Simulation summary

Compound	Symmetry	System	Functional	Remark	Result
gaseous Ti(SiClF2)CpCl2	-	-	ωB97X-D3(BJ)	-	dipole moment μ 5.76 D
(101)-oriented α-cristobalite SiO₂ with surface concentrations of 2.4 × 10¹⁴ OSi(CH3)3/cm² and 2.4 × 10¹⁴ OH/cm²	-	C atom (in a molecule with no bond to the surface; bonded to 3 H and Hf) of intact adsorbed Hf(MeCp)2Me(OMe), surface concentration Γ = 0.61 nm⁻²	HSE06 ΔSCF on r2SCAN+rVV10 geometries	its lab check passed, but had no case like this; one of several forms of this termination	C 1s binding energy (referenced to the vacuum level of the adsorbate-free surface, calibrated to one measured line) 287.52 eV
β-Si₃N₄(0001) slab with 6.0 NH₂ and 6.0 NH surface sites per nm²	-	reaction N-SiH(NH2)(NMe2)* + NH3 → N-SiH(NH2)2* + HNMe2 (co-reactant's ligand exchange; following N-H* + SiH(NMe2)3 → N-SiH(NMe2)2* + HNMe2 and then N-SiH(NMe2)2* + NH3 → N-SiH(NH2)(NMe2)* + HNMe2; the grafted Si is bonded to one NH of the surface), 1.50 nm² supercell	HSE06-D3(BJ)//r2SCAN+rVV10 with a ωB97M-V cluster correction	r2SCAN+rVV10 missed its lab check on barriers	activation energy from the adsorbed state 1.51 eV; transition state energy E_TS referenced to the non-interacting reactants 1.18 eV; reverse activation barrier E_a,r with respect to the adsorbed products 1.39 eV
(Sr, W) co-doped monoclinic Hf₀.₅Zr₀.₅O₂ (P21/c) with 3.12% Sr and 3.12% W on the cation sites	-	0 GPa, Hf₁₅Zr₁₅SrWO₆₄ quasirandom supercell, single configuration	DFT-LDA	-	one third of the trace of the static dielectric tensor at fixed strain 19.2; minimum principal static dielectric constant (clamped, constant strain) 15.6; intermediate principal static dielectric constant (strain-clamped) 20.1; highest principal static relative permittivity at constant strain 22.0
wurtzite GaN	-	Ca(Ga)-In(Ga) pair, charge 0, spin 1/2, about C1 symmetry, nucleus: N with 4 Ga at 1.92 to 1.96 Å, 2.88 Å from the atom with the most spin	hybrid DFT (HSE06)	-	isotropic part of the nitrogen-14 hyperfine tensor 4.04 MHz; nitrogen-14 anisotropic hyperfine parameter (A∥ − a)/2 3.38 MHz; quadrupolar coupling constant C_Q for nitrogen-14 0.23 MHz; EFG asymmetry (V_xx − V_yy)/V_zz 0.51; ∫(ρ↑ − ρ↓) dV over the atom's Voronoi cell 0.059 electrons; local s-channel spin population (PAW-sphere projection) 0.002 electrons
cleavage of CH₄* into CH₃* and H* on Ir(211) with 8.2 CH₃ per nm² preadsorbed	-	surface cell area 1.09 nm²	optB88-vdW//rev-vdW-DF2	the same calculation in rev-vdW-DF2 missed its lab check on clean surfaces' barriers; the barrier may be too high, as the path starts above the reactants' lowest state	intrinsic activation energy of the surface step, from the adsorbed reactant 1.45 eV; activation energy of the reverse reaction from the separately adsorbed products 0.59 eV; E_TS relative to the gas-phase reactant 1.26 eV; transition-state energy relative to that on the clean surface, both referenced to the gas phase 1.18 eV
monoclinic HfO₂	P2₁/c	La(Hf)-Cuᵢ pair, charge -1, spin 1/2, about C1 symmetry, nucleus: Hf with 7 O at 2.03 to 2.29 Å, 4.31 Å from the atom with the most spin	DD-PBE0 on HSE06 geometries	hardly checked against measurements for such a metal; this charge is never the stable one; the orbital term is left out, and may be large; the isotropic part lacks core polarization	isotropic hyperfine coupling constant of ¹⁷⁷Hf 47.7 MHz; ¹⁷⁷Hf anisotropic hyperfine parameter b (A∥ = a + 2b) 1.48 MHz
cubic In₂O₃	-	Zn(In)-Zn(In) pair, charge -1, spin 1/2, on the In site with 6 O at a mean 2.18 Å and the In site with 6 O at a mean 2.19 Å, about C1 symmetry, nucleus: O with 3 In at 2.15 to 2.21 Å and 1 Zn at 2.25 Å, 2.53 Å from the atom with the most spin	hybrid DFT (HSE06)	this charge is never the stable one	principal component of A(¹⁷O) with the smallest absolute value -1.58 MHz; ¹⁷O HFC principal value A_ii (second largest in magnitude) -2.11 MHz; ¹⁷O principal hyperfine coupling constant (largest in magnitude) -92.9 MHz; core correction A_1c to the ¹⁷O Fermi-contact hyperfine coupling 26.3 MHz
bare θ-TaN(0001), ending in Ta	-	Cl atom (bonded to 3 Ta of the surface) of reacted MoO2Cl2 (split into ClMo (on Ta), 2 × O (on Ta) and Cl (on Ta)), surface concentration Γ = 1.12 nm⁻²	r2SCAN ΔSCF on r2SCAN+rVV10 geometries	not checked against measurements; the surface is metastable, as it has a lower form; other products may be lower	Cl 2p3/2 binding energy shift relative to Cl bonded to Mo in gas-phase MoO₂Cl₂ (work function of the adsorbate-free surface added) -1.33 eV; Cl 2p3/2 BE shift, initial-state part (adsorbate-free surface WF added, reference: Cl bonded to Mo in gas-phase MoO₂Cl₂) 1.22 eV; Cl 2p3/2 BE shift due to final-state effects, referenced to Cl bound to Mo in MoO₂Cl₂ vapor (WF of the adsorbate-free surface added to the BE) -2.55 eV
hydroxylated anatase TiO2(001), with 4.7 terminal OH per nm²	-	reaction O-H* + O-Ti(OtBu)3* → (O)2Ti(OtBu)2* + tBuOH (later ligand exchange; following O-H* + Ti(OtBu)4 → O-Ti(OtBu)3* + tBuOH; the grafted Ti is bonded to one O and one OH of the surface), 1.28 nm² cell	r2SCAN+rVV10	this method missed its lab check on barriers; the path ends above the lowest product, and the step's own rise may be far lower	overall kinetic barrier for reaction and desorption (largest cumulative climb between any state and a later one) 1.59 eV
reaction Al(iPr-amd)(CH3)2* → Al(CH3)2* + iPr-amd* on Al/Cu-terminated η2-CuAl(001) (axes b < c < a)	-	iPr-amd: N,N'-diisopropylacetamidinate	harmonic transition-state theory on RPBE//rev-vdW-DF2	the reactant is unbound in this method, so this means little	log10 of the forward rate coefficient in s⁻¹ at 200 °C 13.0; log10 of the forward rate coefficient in s⁻¹ at 300 °C 13.1; log10 of the forward rate coefficient in s⁻¹ at 400 °C 13.1
amorphous 1:4:1 indium-gallium-zinc oxide	-	O atom (bonded to 1 In and 3 Ga; 2.42 Å from the defect) at interstitial H (charge -1; as a hydroxyl; nearest metals Ga at 2.3 Å, Zn at 2.6 Å, Ga at 2.6 Å, In at 2.8 Å and Zn at 2.9 Å)	DFT (r2SCAN)	not checked against measurements; a learned potential made the glass; metals trap two of the electrons, and in HSE06 such forms are almost never as stable as charge +1; includes a lasting rearrangement of the glass; without the cell's charged background, about 0.2 eV higher per unit of positive charge; with the core hole its sign may differ	O 1s XPS binding energy shift (initial-state approximation) referenced to the mean of all O sites in the defect-free film 0.29 eV; initial-state ΔBE(O 1s) vs. the same atom without the defect -0.39 eV